[rev-vdW-DF2] solid Sc(C12H19N2)3 (C12H19N2 has SMILES CC(C)N=C(C#CC1CC1)[N-]C(C)C), molecular crystal, space group P-1, 2 formula units per primitive cell, hypothetical packing copied from the Ho analogue, an ordered model of a disordered crystal: mean Sc–N bond distance = 2.226 Å, shortest intermolecular C···H distance = 2.64 Å, nearest H–H distance between neighbouring molecules = 2.11 Å, nearest C–C distance between neighbouring molecules = 3.43 Å